First-principles data

compound, system, method, adiabatic EA [eV]
gaseous Si(tBu)F2, name: (tert-butyl)difluorosilicon, ωB97M-V//ωB97X-D3(BJ), 1.84